First-principles data

Within r2SCAN, orthorhombic Rb₃AgF₄ in No. 71 is found to have a density of 4.424 g/cm³, a mean distance to the nearest neighbour of 2.502 Å, a lattice constant a of 3.712 Å, a lattice constant b of 6.651 Å, a lattice constant c of 13.39 Å and a mean distance from Rb to its 6 nearest neighbours of 2.845 Å.
In2ScTi5Ag4 in I4/mmm was studied in r2SCAN, where its density equals 7.159 g/cm³, its mean distance to the nearest neighbour equals 2.911 Å, its lattice constant a equals 4.169 Å, its lattice constant c equals 25.23 Å, its mean distance from Sc to its 8 nearest neighbours equals 2.954 Å and its mean distance from Ti to its 8 nearest neighbours equals 2.927 Å.
Within r2SCAN, hexagonal PdAgC₂ in No. 194 is found to have a density of 7.797 g/cm³, a mean distance to the nearest neighbour of 2.102 Å, a lattice constant a of 2.944 Å, a lattice constant c of 13.52 Å and a mean distance from the C site to its 4 nearest neighbours of 2.123 Å.
Within r2SCAN, tetragonal Ag₂Cu in No. 140 is found to have a density of 9.791 g/cm³, a mean distance to the nearest neighbour of 2.576 Å, a lattice constant a of 6.240 Å, a lattice constant c of 4.865 Å and a mean distance from the Ag site to its 15 nearest neighbours of 3.003 Å.
RuCuNiAl3 in P3m1 was studied in r2SCAN, where its density equals 6.647 g/cm³, its mean distance to the nearest neighbour equals 2.513 Å, its lattice constant a equals 4.136 Å, its lattice constant c equals 5.131 Å and its mean distance from the Cu site to its 8 nearest neighbours equals 2.545 Å.
SrCd2F6 in P-31m was studied in r2SCAN, where its density equals 4.740 g/cm³, its mean distance to the nearest neighbour equals 2.256 Å, its lattice constant a equals 5.825 Å, its lattice constant c equals 5.083 Å and its mean distance from the Cd site to its 6 nearest neighbours equals 2.234 Å.
Within r2SCAN, PB3O6 in C2 is found to have a density of 2.578 g/cm³, a mean distance to the nearest neighbour of 1.389 Å, a lattice constant c of 6.252 Å, a β of the conventional cell of 106.8 ° and a mean distance from the P site to its 6 nearest neighbours of 2.179 Å.
Within r2SCAN, monoclinic Al₅P₂SbAs₂ in No. 5 is found to have a density of 3.376 g/cm³, a mean distance to the nearest neighbour of 2.423 Å, a lattice constant a of 12.71 Å, a lattice constant b of 5.695 Å, a lattice constant c of 8.988 Å and a β of the conventional cell of 134.9 °.
Within r2SCAN, orthorhombic Ta₂MoSi in No. 40 is found to have a density of 12.73 g/cm³, a mean distance to the nearest neighbour of 2.579 Å, a lattice constant a of 5.047 Å, a lattice constant b of 7.095 Å, a lattice constant c of 7.080 Å and a mean distance from the Ta site to its 14 nearest neighbours of 2.918 Å.
monoclinic NiWS₄ in No. 13 was studied in r2SCAN, where its density equals 6.183 g/cm³, its mean distance to the nearest neighbour equals 2.298 Å, its lattice constant a equals 5.153 Å, its lattice constant b equals 6.644 Å, its lattice constant c equals 5.819 Å and its β of the conventional cell equals 91.33 °.
LaNiSi2 in R3m was studied in r2SCAN, where its density equals 5.641 g/cm³, its mean distance to the nearest neighbour equals 2.507 Å, its lattice constant a equals 3.879 Å, its lattice constant c equals 17.20 Å and its mean distance from the La site to its 11 nearest neighbours equals 3.241 Å.
Within HSE06, NaLiTeO4 in I-4 (+2.4% uniaxial strain along [110]) is found to have a density of 3.167 g/cm³, a mean distance to the nearest neighbour of 1.916 Å, a shortest distance from Te to its first shell of neighbours of 1.811 Å, a longest distance from Te to its first shell of neighbours of 1.812 Å and a mean transverse strain of -1.023 %.